Simulation summary

compound & space group & case & functional & result \\
\hline
Cu$_{4}$Ni & I4/m, tetragonal & (110) facet, slab thickness = 11.9 Å & r²SCAN+rVV10 & mean density of states in a window of roughly ±0.2 eV centred on E$_{F}$ 0.406 states/eV per atom \\
GaFeCr$_{2}$N & P4/mmm, tetragonal & neutral Cr on the Fe site (Cr$_\text{Fe}$), 30 atoms/cell & WC & mean density of states in a window of roughly ±0.4 eV centred on E$_{F}$ 1.018 states/eV per atom; spin polarization near the Fermi level -5.61 %; net spin magnetization integrated over the cell 24.68 Bohr magnetons; maximum local spin moment 2.427 Bohr magnetons \\